Simulation summary

CaTaSbO$_6$ [No. 149] was studied in HSE06, where its computed smallest direct gap equals 5.03 eV, its bandgap calculated with spin–orbit coupling (SOC) equals 4.80 eV, its ρ equals 6.01 g/cc and its E$_{hull}$ (compound itself excluded from the hull) equals 55 meV per atom.